Calculated properties

TiZr₂Pb₃O₉ (Amm2) by DFT (PBE) (remark: without LO-TO splitting) → highest Γ-point phonon frequency 750 cm^-1